Computed values

With PBEsol, we obtain for C4 Cu2 K1 Rb1 (P$\bar{4}$m2, no. 115) (P = 2 GPa) a directionally averaged hole effective mass (harmonic mean) of 4.003 m0.